Calculated properties

| formula | space group | system | method | remark | result |
|---|---|---|---|---|---|
| Ti$_{2}$Co$_{3}$NiAl$_{10}$ | Amm2 | -1.6% axial strain in the [010] direction | r2SCAN meta-GGA | - | N(E) within ~0.4 eV of E$_{F}$ 0.401 states/eV per atom; strain energy per atom 2.979 meV/atom; uniaxial tensile stress (negative in compression) -4.566 GPa |
| AgCo$_{7}$ | P$\bar{6}$m2 | - | SevenNet-l3i5 (machine-learned potential) | - | elastic stiffness coefficient c$_{44}$ 44.66 GPa; polycrystalline Poisson's ratio ν (Hill average) 0.387; longitudinal wave speed c$_{L}$ in a polycrystal 5.176 km s⁻¹; speed of sound (shear waves, polycrystal) 2.221 km s⁻¹; Debye temperature (elastic) 326.4 K |
| La$_{4}$InTe$_{2}$S | I4/mmm | - | HSE06 hybrid DFT | - | N(E) within ~0.2 eV of E$_{F}$ 0.270 states/eV per atom |
| V5InC2 | Immm | - | r2SCAN meta-GGA | - | heat of formation -0.36 eV atom⁻¹ |
| BiAs$_{2}$InSe$_{2}$Te$_{4}$ | Pm | +3% (001) biaxial strain | r2SCAN+rVV10 | - | strain energy per atom 10.93 meV/atom; average in-plane stress (tensile positive) 1.897 GPa |
| ordered PbGe$_{0.75}$Sn$_{0.25}$ | Amm2 | external pressure of 1 GPa | r2SCAN meta-GGA | - | length of lattice vector a 4.467 Å; b 9.023 Å; lattice constant c 12.96 Å; density 7.407 g/cm3; avg. NN distance r$_{NN}$ 2.686 Å; mean distance d$_{avg}$ of the 4 nearest atoms from the Pb site 2.838 Å |
| CsTlTaCl$_{6}$ | P3m1 | biaxially strained by +3% in the (0001) plane, cell otherwise fixed | r2SCAN-L | - | N(E) within ~0.2 eV of E$_{F}$ 1.218 states/eV per atom; strain energy per atom 4.677 meV/atom; average in-plane stress (tensile positive) 1.140 GPa |
| Ag$_{4}$Pt | R$\bar{3}$m | - | MACE-MPA-0 (machine-learned potential) | - | bulk modulus K 109 GPa |
| Sc2CI2 | P-3m1 | -1% biaxial strain in the (0001) plane | HSE06+D3 | - | strain perpendicular to the (0001) plane 0.299 % |
| Ru$_{2}$Co$_{5}$Ni | I4/mmm | - | PBEsol+DMFT | - | largest lasting magnetic moment of any d shell in the paramagnetic regime 0.538 μ_B; largest instantaneous d-electron local moment 1.573 μ_B; QP mass enhancement 1.736 |
| ordered Cs$_{0.5}$Rb$_{0.5}$LiTe | P4mm | - | DFT-LDA | - | G$_{H}$ 10.43 GPa; aggregate Young's modulus Y (VRH) 26.89 GPa; elastic stiffness coefficient c$_{11}$ 39.74 GPa; elastic stiffness coefficient c$_{12}$ 10.05 GPa; elastic stiffness coefficient c$_{13}$ 14.87 GPa |
| Nb$_{2}$MoSe$_{2}$Te$_{4}$ | P3m1 | - | r2SCAN+rVV10 | - | cell volume per atom 25.8 Å³/atom |
| ordered Cd$_{0.8}$Hg$_{0.2}$Te$_{0.4}$Se$_{0.6}$ | Cm | -1.5% (100) biaxial strain | Stillinger-Weber (force field) | - | strain energy per atom 3.902 meV/atom; average in-plane stress (tensile positive) -1.396 GPa |
| Ni$_{2}$CuIn$_{2}$ | P3m1 | lattice fixed to that of Ni$_{2}$AgIn$_{2}$ | DFT-LDA | - | N(E) within ~0.2 eV of E$_{F}$ 0.612 states/eV per atom |
| LaAlTiO$_{5}$ | C2/c | biaxially strained by +3% in the (001) plane, cell otherwise fixed | r2SCAN meta-GGA | - | strain energy per atom 20.65 meV/atom; average in-plane stress (tensile positive) 8.618 GPa |
| Hf$_{4}$Fe$_{3}$Co | Pmmm | - | mBEEF | - | net magnetic moment μ 0.18 μ_B/atom |
| MnFeGe | Pmmn | - | GGA-PBEsol | - | bulk modulus K 162 GPa |
| Mo2GaC | C2/m | - | r2SCAN meta-GGA | - | minimum distance from Mo to any other atom 2.093 Å |
| Zr2Ti3Ge4 | P21/c | - | PET-OMat-S (machine-learned potential) | - | bulk modulus K 127 GPa |
| Pu$_{4}$BiAs$_{3}$ | Pm$\bar{3}$m | - | GGA-PBEsol | doubtful | N(E) within ~0.2 eV of E$_{F}$ 3.835 states/eV per atom |
| CoPtPd$_{2}$ | Pmmm | - | GGA-PBEsol | without LO-TO splitting | highest optical phonon frequency at Γ 238 1/cm |
| Zr$_{2}$CoPd$_{3}$Ge$_{3}$ | Amm2 | - | GGA-PBEsol | - | N(E) within ~0.2 eV of E$_{F}$ 0.646 states/eV per atom |
| Y2TeO6 | I-42m | - | GW (G0W0@r2SCAN) | - | calculated band gap 4.85 eV |
| CaHF | F$\bar{4}$3m | - | SCAN+rVV10 | - | median of the energy distribution of optical transitions 9.312 eV |
| ordered CdPbSSe$_{0.5}$Te$_{0.5}$ | Amm2 | - | HSE06 hybrid DFT | - | calculated smallest direct gap 1.348 eV |
| Os$_{4}$IrCoSi$_{2}$ | P$\bar{4}$m2 | lattice fixed to that of Mo$_{4}$IrCoSi$_{2}$ | GGA-PBEsol | - | avg. NN distance r$_{NN}$ 2.490 Å; avg. 1NN shell distance (Os site) 2.735 Å |
| ordered Ba$_{0.5}$Sr$_{0.5}$Fe$_{2}$O$_{4}$ | P$\bar{3}$1m | - | DFT-LDA | not the ground state | net magnetic moment μ 1.38 μ_B/atom |
| ordered ZrIrSi$_{0.75}$Ge$_{0.25}$ | Pm | -4.5% axial strain in the [100] direction | GGA-PBEsol | - | N(E) within ~0.4 eV of E$_{F}$ 0.547 states/eV per atom; strain energy per atom 27.43 meV/atom; uniaxial tensile stress (negative in compression) -12.24 GPa |
| SnCl$_{2}$ | P$\bar{3}$m1 | - | LAK | doubtful: it includes the strain energy of another functional's geometry | relative total energy (Pnma phase taken as zero) 98.65 meV/atom |
| ordered FeS$_{0.25}$Te$_{0.75}$ | P4mm | - | rev-vdW-DF2 | - | N(E) within ~0.2 eV of E$_{F}$ 0.719 states/eV per atom; spin polarisation in the vicinity of the Fermi level -5.97 %; largest local spin magnetic moment μ$_{spin}$ 1.880 μ_B; magnetocrystalline anisotropy K per atom (K > 0 for an easy axis) 0.167 meV/atom; magnetocrystalline anisotropy energy per unit volume (positive values favor an easy axis) 1.333 MJ/m³; orbital magnetic moment μ$_{L}$ of the most magnetic species 0.044 μ_B |
| SmSF | P4/nmm | external pressure of 12 GPa | GGA-PBEsol | - | N(E) within ~0.2 eV of E$_{F}$ 2.796 states/eV per atom; spin polarisation in the vicinity of the Fermi level 99.62 %; largest local spin magnetic moment μ$_{spin}$ 5.078 μ_B |
| Sn$_{2}$Se$_{3}$ | R$\bar{3}$m | - | HSE06 hybrid DFT | doubtful: it includes the strain energy of another functional's geometry | heat of formation -0.33 eV atom⁻¹ |